zinc blende SiC, point defect Fe_Si, uncharged / r2SCAN / Fe self-force constant (same in all directions) 23.1 eV/Å²
beta-Ga2O3, point defect Fe_Ga, octahedral Ga site, charge +2, 3 unpaired electrons / r2SCAN / minimum principal value of the onsite force-constant tensor Φ_ii of the iron atom 25.6 eV/Å² / intermediate principal value of the onsite force-constant tensor Φ_ii of the iron atom 28.8 eV/Å² / on-site force constant of Fe along the stiffest direction 31.0 eV/Å²